o-hafnium oxide (#29), H–Al defect pair (Hᵢ–Al_Hf), charge -1, spin 1/2, about C1 symmetry, nucleus: Hf with 7 O at 2.04 to 2.26 Å, 3.22 Å from the atom with the most spin by hybrid DFT (HSE06) (remark: hardly checked against measurements for such a metal; this charge is never the stable one; the electron may be partly the host's own; the orbital term is left out, and may be large; the isotropic part lacks core polarization) → smallest-magnitude principal value of the ¹⁷⁷Hf hyperfine tensor -5.79 MHz, ¹⁷⁷Hf principal hyperfine coupling constant (middle by magnitude) -9.41 MHz, hafnium-177 hyperfine interaction tensor eigenvalue farthest from zero 16.6 MHz